Calculated properties

When a freestanding (010)-oriented ZrO2 thin film 6 cation layers thick, cut from the ferroelectric orthorhombic Pca2_1 phase (clean slab at -1.5% equibiaxial strain, polar axis along [001]) is calculated with HSE06 on r2SCAN+rVV10 geometries (remark: this method missed its lab check; the k-mesh can miss a band edge), the ionisation potential from the bulk valence band maximum averaged over the two faces is 8.29 eV.
We ran r2SCAN+rVV10 on a free-standing Hf0.5Zr0.5O2 slab (parent phase: monoclinic P21/c, orientation: (-101), cation layers: 8) (alternating Hf and Zr planes, 2 O per surface per 35 Å² cell replaced by 2 F each) (remark: not checked against measurements; the k-mesh can miss a band edge) and found that its ionisation energy I (mean of top and bottom faces) is 9.24 eV, its mean electron affinity of the two faces is 4.85 eV and its theoretical VBM–CBM gap (counting any surface states) is 4.39 eV.
When a freestanding (010)-oriented HfO2 thin film 8 cation layers thick, cut from the ferroelectric orthorhombic Pca2_1 phase (polar axis ∥ c, uncapped, with in-plane lattice relaxation, areas quoted as cut) is calculated with r2SCAN+rVV10 (remark: the same calculation in HSE06 missed its lab check; the k-mesh can miss a band edge), the ionisation potential from the bulk valence band maximum averaged over the two faces is 7.87 eV.